Simulation summary

When In₂ScTlCl₆ (space group R3̄, #148) is calculated with r2SCAN+rVV10, the electron mass m* in the basal (ab) plane is 2.1 m0 and the c-axis electron effective mass is 0.97 m0.
We ran r2SCAN on InPd₇Si₂ (space group I4/mmm, #139) and found that its ρλ product along the least favorable axis is 17.0 ×10⁻¹⁶ Ω m².
When Pt₂MgCa₂ (space group Immm, #71) is calculated with r2SCAN, the single-crystal elastic constant C44 is 24.7 GPa, the single-crystal elastic constant C55 is 35.1 GPa and the single-crystal elastic constant C66 is 36.0 GPa.
When TlRb₂Cl₃ (space group Immm, #71) is calculated with r2SCAN+rVV10, the electron DOS effective mass is 2.0 m0, the effective density of states in the conduction band at 300 K is 6.9e+19 cm^-3, the energy distance from the lowest conduction band to the next is 0.07 eV, the effective hole mass is 1.2 m0, the valence-band density-of-states effective mass is 7.6 m0 and the effective density of states for holes at T = 300 K is 5.2e+20 cm^-3.
When the 99Ru Mössbauer spectrum of Ru₃Ta₂ (space group I4/mmm, #139) is calculated with r2SCAN, the site-averaged isomer shift δ_IS (rel. to Ru metal) is -0.12 mm/s.
When Ga₆Ti₁₀N (space group P3̄1m, #162) is calculated with r2SCAN, the Ti 3d electron count per atom (filled states) is 2.8, the occupied Ti 3d band center relative to the Fermi level is -1.44 eV, the Ga 4s electron count per atom (filled states) is 1.2, the occupied Ga 4s band center relative to the Fermi level is -6.55 eV, the Ga 4p electron count per atom (filled states) is 2.6 and the occupied Ga 4p band center relative to the Fermi level is -2.19 eV.
We ran r2SCAN on NbPd2 (space group I4/mmm) and found that its Drude plasma frequency is 4.35 eV, its root mean square (RMS) electron velocity on the Fermi surface is 4.53 ×10⁵ m/s, its ρ_0λ product is 12.9 ×10⁻¹⁶ Ω m², its min. plasma freq. is 4.23 eV, its largest principal plasma frequency is 4.60 eV and its electrical resistivity times electron mean free path (ρ·λ) for transport along the best axis is 11.0 ×10⁻¹⁶ Ω m².
When Ga₂ZnBa₂ (space group Immm, #71) is calculated with r2SCAN, the nearest-neighbour Zn–Ga distance is 2.53 Å and the nearest-neighbour Ba–Ga distance is 3.54 Å.
We ran r2SCAN+U on SnAmCrEuO₆ (space group F4̄3m, #216) and found that its Am 6d electron count per atom (filled states) is 1.0, its occupied Am 6d band center relative to the Fermi level is -4.45 eV, its Am 5f electron count per atom (filled states) is 6.5, its occupied Am 5f band center relative to the Fermi level is -0.76 eV, its Sn 5s electron count per atom (filled states) is 0.5 and its occupied Sn 5s band center relative to the Fermi level is -8.64 eV.
When Ni₃BaP₃ (space group Pm3̄n, #223) is calculated with r2SCAN, the CIE L* is 85, the colour parameter a* is 2, the colour coordinate b* is 9 and the C*_ab is 9.
We ran HSE06 on AuGeF₆ (space group P1̄, #2) and found that its largest unsigned sphere-projected magnetic moment among gold sites is 0.65 μB.
When spinel Al₂HgSe₄ is calculated with r2SCAN, the ΔE(VB1–VB2) is 0.00 eV.
We ran r2SCAN shifted to the HSE06 gap on Dy2Hf2Mo7O28 (space group C2/c) and found that its refractive index (589 nm, 13° from c) is 1.97, its index of refraction for b-polarized light (589 nm) is 1.98 and its refractive index n at 10° from [100] (λ = 589 nm) is 1.99.
We ran r2SCAN shifted to the HSE06 gap on Pb₃BaK₂O₈ (space group R3m, #160) and found that its n(E ⊥ c) at 589 nm is 2.19 and its refractive index n_c at 589 nm is 2.02.
We ran r2SCAN on CsLiSeO₃·2H₂O (space group Cm, #8) and found that its Cs 5p electron count per atom (filled states) is 6.0, its cesium 5p band centre (filled states only, valence band top at zero) is -6.71 eV, its H 1s electron count per atom (filled states) is 0.4, its hydrogen 1s band centre (filled states only, valence band top at zero) is -7.00 eV, its Se 4p electron count per atom (filled states) is 2.2 and its selenium 4p band centre (filled states only, valence band top at zero) is -4.38 eV.
When PrGeSi (space group Imma) is calculated with r2SCAN, the ε′(633 nm) is -7.5 and the imaginary permittivity ε″ at 633 nm is 19.
When Al₂Au₂MgSr (space group P3̄m1, #164) is calculated with r2SCAN, the nearest-neighbour Au–Al distance is 2.58 Å, the nearest-neighbour Mg–Al distance is 2.92 Å and the nearest-neighbour Sr–Au distance is 3.48 Å.
When LaZn2 (space group P6/mmm) is calculated with r2SCAN, the absolute value of the nuclear quadrupole coupling constant of zinc is 23.3 MHz and the highest nuclear quadrupole resonance frequency of zinc is 6.99 MHz.
We ran r2SCAN on ordered Hf₀.₅Ti₀.₅Si₂ (space group Amm2, #38) and found that its CIE L* is 77, its colour parameter a* is -1, its colour coordinate b* is 1 and its C*_ab is 1.
When Sr2MgAg3Sn4 (space group P-4m2) is calculated with r2SCAN, the nearest-neighbour Ag–Sn distance is 2.71 Å, the nearest-neighbour Mg–Sn distance is 2.86 Å and the nearest-neighbour Sr–Ag distance is 3.51 Å.
We ran r2SCAN on ZnAu₂La₂ (space group P4/mbm, #127) and found that its mean atoms-in-molecules (AIM) basin volume for La is 22.9 Å^3, its mean atoms-in-molecules (AIM) basin volume for Au is 28.7 Å^3 and its mean atoms-in-molecules (AIM) basin volume for Zn is 26.1 Å^3.
When LaBS₃ (space group C2/m, #12) is calculated with r2SCAN+SOC, the spin splitting ΔE_VB is 0.00 meV, the valence-band spin-splitting coefficient α is 0.00 eV Å, the spin splitting of the conduction band is 0.00 meV and the coefficient α of the linear-in-k spin splitting in the conduction band is 0.00 eV Å.
When ZnRh₂La₂ (space group Immm, #71) is calculated with r2SCAN, the ε′(633 nm) is 3.7 and the imaginary permittivity ε″ at 633 nm is 15.
When Cr₈Mn₃CuSe₁₆ (space group R3m, #160) is calculated with r2SCAN (remark: metallic, and in good metals electrons carry most of the heat), the ratio of bulk modulus to shear modulus is 2.79, the P-wave velocity V_P is 4.58 km s⁻¹, the shear sound velocity is 2.25 km s⁻¹, the average speed of sound is 2.53 km s⁻¹, the θ_D is 272 K and the minimum phonon thermal conductivity is 0.66 W/m·K.